Simulation summary

With r2SCAN+SOC, we obtain for SrHgPb [Cmc21] a density of electronic states g(E) within roughly 0.4 eV on either side of the Fermi level of 0.234 states/eV per atom.

Calculations on a neutral Zn vacancy (8-fold site) in Pd4Zn2SnGe [P4/mmm] (32-atom cell) with HSE yield a density of electronic states g(E) within roughly 0.4 eV on either side of the Fermi level of 0.313 states/eV per atom.

With HSE, we obtain for Pb_Mg in Mg-Rh compound MgRh2 [Fd-3m] (with 6.25% lead) a density of electronic states g(E) within roughly 0.4 eV on either side of the Fermi level of 0.565 states/eV per atom.

Calculations on the Ni-Cu-Al compound Ni3Cu3Al2 [P3m1] with DFT-LDA yield a density of electronic states g(E) within roughly 0.4 eV on either side of the Fermi level of 0.832 states/eV per atom, a spin polarization near EF of -29.60 % and a highest spin magnetic moment among all atomic sites of 0.541 Bohr magnetons.

Calculations on Mg3RhZn8 [R3m] with r²SCAN (remark: doubtful) yield a density of electronic states g(E) within roughly 0.4 eV on either side of the Fermi level of 0.213 states/eV per atom.

With r²SCAN, we obtain for neutral Va_Zn in Sc-Ag-Cu-Zn compound Sc4AgCu2Zn [R-3m] (periodic cell with 32 atoms) a density of electronic states g(E) within roughly 0.4 eV on either side of the Fermi level of 0.791 states/eV per atom.

With GGA-PBEsol, we obtain for F_O (next to 2 Ru) in Ba2TiRuO6 (barium titanium ruthenium oxide) [P4/mmm] (on 1 of 18 sublattice sites) a density of electronic states g(E) within roughly 0.4 eV on either side of the Fermi level of 0.346 states/eV per atom.

With r2SCAN+D3(BJ), we obtain for S_Te in Pt2TaSe5Te [Cm] (on 1 of 6 sublattice sites) (remark: doubtful: the cells may differ in a second way, such as a distortion that only some of them made, so their differences needn't come from the stated change) a density of electronic states g(E) within roughly 0.4 eV on either side of the Fermi level of 0.199 states/eV per atom.

Calculations on 1T-niobium disulphide with r²SCAN yield a density of electronic states g(E) within roughly 0.4 eV on either side of the Fermi level of 0.519 states/eV per atom.

With GGA-PBEsol, we obtain for neutral Va_Cu (next to 12 Cu) in Ag-Cu compound AgCu9 [P4/m] (periodic cell with 30 atoms) a density of electronic states g(E) within roughly 0.4 eV on either side of the Fermi level of 0.292 states/eV per atom.

Calculations on Ni_Rh in Nb-Rh-Co compound Nb2RhCo2 [P4/mbm] (on 1 of 6 sublattice sites) with GGA-PBEsol yield a density of electronic states g(E) within roughly 0.4 eV on either side of the Fermi level of 0.870 states/eV per atom.

Calculations on neutral Al_Au in Sr-Au-Al compound Sr2AuAl [R3m] (periodic cell with 52 atoms) with HSE yield a density of electronic states g(E) within roughly 0.4 eV on either side of the Fermi level of 0.687 states/eV per atom.

With GGA-PBEsol, we obtain for neutral antisite Ti on the K sublattice (site 1 of 2) in K3TiTa2O9 [P-3m1] (30-atom cell) a density of electronic states g(E) within roughly 0.4 eV on either side of the Fermi level of 0.235 states/eV per atom.

With r²SCAN, we obtain for Ga substituting for Si (4-fold site) in CoNi2Si6 [C2/m] (1 in 24) a density of electronic states g(E) within roughly 0.4 eV on either side of the Fermi level of 0.156 states/eV per atom.

Calculations on Mn_V (site 2 of 3) in V-Cr compound V5Cr [Cmmm] (with 20% manganese) with DFT-LDA yield a density of electronic states g(E) within roughly 0.4 eV on either side of the Fermi level of 0.935 states/eV per atom.

With GGA-PBEsol, we obtain for Sn substituting for Co (6-fold site) in Hf4Co7Ge6 [Im-3m] (1 in 14) a density of electronic states g(E) within roughly 0.4 eV on either side of the Fermi level of 0.656 states/eV per atom.

Calculations on a neutral Ga vacancy (site 2 of 5) in Ba2InGa7 [P-4m2] (30-atom cell) with r²SCAN yield a density of electronic states g(E) within roughly 0.4 eV on either side of the Fermi level of 0.273 states/eV per atom.

With optB86b-vdW, we obtain for Ca_La in La-Sn compound La4Sn3 [I-43d] (with 12.5% calcium) a density of electronic states g(E) within roughly 0.4 eV on either side of the Fermi level of 0.753 states/eV per atom.

With r²SCAN, we obtain for the Ti-Fe-Pd compound TiFePd4 [Cmmm] a density of electronic states g(E) within roughly 0.4 eV on either side of the Fermi level of 0.625 states/eV per atom, a spin polarization near EF of -41.63 % and a highest spin magnetic moment among all atomic sites of 3.161 Bohr magnetons.

With optPBE-vdW, we obtain for La4RhO7 (lanthanum rhodium oxide) [C2/m] a density of electronic states g(E) within roughly 0.4 eV on either side of the Fermi level of 0.329 states/eV per atom.

Calculations on Zr12O3N [P312] with GGA-PBEsol yield a density of electronic states g(E) within roughly 0.4 eV on either side of the Fermi level of 0.646 states/eV per atom and a ΔE_mix vs. P-31c Zr3O and P-31c Zr3N of -0.638 meV per atom.

Calculations on Pt substituting for Cu in Ag3Cu [P-6m2] (1 in 9) with HSE yield a density of electronic states g(E) within roughly 0.4 eV on either side of the Fermi level of 0.239 states/eV per atom.

Calculations on BaSrFe2O6 [P4/mmm] with MS-B86bl yield a density of electronic states g(E) within roughly 0.4 eV on either side of the Fermi level of 0.202 states/eV per atom, a spin polarization near EF of -14.28 % and a highest spin magnetic moment among all atomic sites of 3.198 Bohr magnetons.

Calculations on BaFeCoP2 (barium iron cobalt phosphide) [I-4m2] with HSE12 yield a density of electronic states g(E) within roughly 0.4 eV on either side of the Fermi level of 0.257 states/eV per atom.

Calculations on Cu substituting for Co in HfCoSi [P4/nmm] (1 in 8) with r²SCAN yield a density of electronic states g(E) within roughly 0.4 eV on either side of the Fermi level of 0.576 states/eV per atom.

With r2SCAN+SOC, we obtain for Lu_Sn in Cr3Si-type SnMo3 (on 1 of 8 sublattice sites) a density of electronic states g(E) within roughly 0.4 eV on either side of the Fermi level of 0.554 states/eV per atom.

With r²SCAN, we obtain for neutral Va_Ca (site 1 of 2) in ordered CaHf0.5Zr0.5Sb2 [P2/m] (periodic cell with 32 atoms) a density of electronic states g(E) within roughly 0.4 eV on either side of the Fermi level of 0.246 states/eV per atom.

Calculations on neutral F_i in ordered Si1.5Ge0.5C [P-4m2] (periodic cell with 48 atoms) with r²SCAN yield a density of electronic states g(E) within roughly 0.4 eV on either side of the Fermi level of 0.152 states/eV per atom.

Calculations on Fe6GaAl [P4/mmm] with r2SCAN+rVV10 yield a density of electronic states g(E) within roughly 0.4 eV on either side of the Fermi level of 0.437 states/eV per atom, a spin polarization near EF of -45.65 % and a highest spin magnetic moment among all atomic sites of 2.572 Bohr magnetons.

With r²SCAN, we obtain for the Hf-Fe-Pt compound HfFe4Pt [F-43m] a density of electronic states g(E) within roughly 0.4 eV on either side of the Fermi level of 0.696 states/eV per atom, a spin polarization near EF of -51.74 % and a highest spin magnetic moment among all atomic sites of 2.634 Bohr magnetons.

With r²SCAN, we obtain for Hf_Sc in Sc-Mo-Al compound Sc2MoAl3 [R-3m] (on 1 of 16 sublattice sites) a density of electronic states g(E) within roughly 0.4 eV on either side of the Fermi level of 0.665 states/eV per atom.

With HSE12, we obtain for Ni2B (dinickel boride) [Pnma] a density of electronic states g(E) within roughly 0.4 eV on either side of the Fermi level of 0.332 states/eV per atom.